C49 HfSi2(001) surface (space group Cmcm), film thickness 9.1 Å by DFT (PBE) => surface energy 1.49 J/m^2
cubic MnS(001) surface (space group Fm-3m), film thickness 14.9 Å by DFT (PBEsol) (remark: not the ground state; doubtful: the reference from which the result counts may be unsound) => surface energy 0.44 J/m^2